First-principles data

Crystal  Symmetry  System  Method  Result
NbV5IrAu  Pmm2  -  r2SCAN  isotropic aggregate V_S 3.087 km s⁻¹; Debye temperature from elastic constants 421.9 K
Mg7InSn2  I4/mmm  neutral magnesium-on-tin antisite defect, relative to the pure elements, supercell of 30 atoms  PBEsol  formation energy 1.6 eV